DFT results

orthorhombic ordered Al0.5In0.5N [No. 65]
functional: DFT (PBEsol)
lowest zone-centre optic mode frequency (negative when imaginary): -127.8 cm^-1
average high-frequency dielectric constant: 7.373
mean long-wavelength refractive index: 2.715

TlI, sheet, +0.5% biaxial strain in its plane
functional: SevenNet-0 (machine-learned potential)
lowest zone-centre optic mode frequency (negative when imaginary): 18.00 cm^-1

trigonal ordered W0.5Mo0.5S1.5Se0.5 [No. 156], pressurized to 2 GPa
functional: PBE+D3(BJ)
lowest zone-centre optic mode frequency (negative when imaginary): 37.14 cm^-1
average high-frequency dielectric constant: 13.16
mean long-wavelength refractive index: 3.627

TiAgAl2 [Fm-3m]
functional: PET-OMat-S (machine-learned potential)
lowest zone-centre optic mode frequency (negative when imaginary): 147.8 cm^-1

rock salt CsI, biaxial ε∥ = -1.5%, (001) plane
functional: DFT (PBE)
lowest zone-centre optic mode frequency (negative when imaginary): 50.87 cm^-1

Bi2O2Se [I4/mmm], +3% uniaxial strain along [001]
functional: PBE+D3(BJ)
lowest zone-centre optic mode frequency (negative when imaginary): 45.97 cm^-1

cubic Ba2 O6 Re1 Tl1 [No. 225]
functional: DFT (PBE)
lowest zone-centre optic mode frequency (negative when imaginary): -217.6 cm^-1

GeTe, sheet
functional: DFT (PBE)
lowest zone-centre optic mode frequency (negative when imaginary): 11.43 cm^-1